Computed values

TiW2CrN4 [#187] by PET-OMat-S (machine-learned potential) → total energy with respect to the P3m1 configuration with 9% unlike-atom pairs -55.42 meV per atom
NbMo2CrN4 [#156], P3m1 configuration, 14% heteroatomic pairs by DFT-LDA (remark: doubtful: it includes the strain energy of another functional's geometry) → total energy with respect to the P3m1 configuration with 9% unlike-atom pairs -3.572 meV per atom
W2Mo2CrN5 [P3m1], P3m1 order with 14% unlike pairs by PET-OMat-S (machine-learned potential) → total energy with respect to the P3m1 configuration with 9% unlike-atom pairs 2.267 meV per atom
CrV2MoN4 [#164], P-3m1 configuration, 18% heteroatomic pairs by RPA@r2SCAN → total energy with respect to the P3m1 configuration with 9% unlike-atom pairs -45.91 meV per atom